Computed values

With r2SCAN+D4, we obtain for Ba4SbBiO (I4mm) an electron effective mass of 0.23 electron masses.
Calculations on NaLiMnBr2Cl2 (Pm) with r2SCAN+SOC (remark: doubtful) yield an electron effective mass of 2.07 electron masses.
With r2SCAN, we obtain for SnGeO3 (R-3) (remark: doubtful: differences from other cells or methods may come from unequal k-meshes, smearings or other settings) an electron effective mass of 0.90 electron masses.
With r2SCAN+rVV10, we obtain for Ga6P5Sb (Cm) (remark: doubtful) an electron effective mass of 0.27 electron masses.
With r2SCAN+D3(BJ), we obtain for Al5InGa2Te2Se6 (Pm) (remark: doubtful) an electron effective mass of 0.39 electron masses.
Calculations on Cs3Rb2AuBi2 (R-3m) with PBEsol yield an electron effective mass of 0.15 electron masses.
With PBEsol, we obtain for La2ScAlO6 (R-3) (remark: doubtful) an electron effective mass of 2.36 electron masses.
With LDA, we obtain for Sc2SbAsS6 (Pm) an electron effective mass of 0.71 electron masses.